Within r²SCAN, EuTiO3 (Pm-3m) is found to have an electrons per atom (filled shells, O 2p) of 4.9 and a band centre from the Fermi level (filled shells, O 2p) of -5.00 eV.
Within r²SCAN, MnRhGa (P6_3/mmc) is found to have a log moment slope with log volume of 0.42 and a hydrostatic bulk modulus of 153 GPa.
Sc2N (I4_1/amd) was studied in r²SCAN, where its volume equals 16.0 Å³ per atom.
Tl3La2NpTe6 (C2/m) was studied in r²SCAN+rVV10, where its electrons per atom (filled shells, Np 6d) equals 2.0, its electrons per atom (filled shells, Np 5f) equals 4.2, its band centre from the valence band top (filled shells, Np 5f) equals -0.72 eV, its electrons per atom (filled shells, Te 5s) equals 1.7, its band centre from the valence band top (filled shells, Te 5s) equals -10.60 eV and its electrons per atom (filled shells, Te 5p) equals 4.4.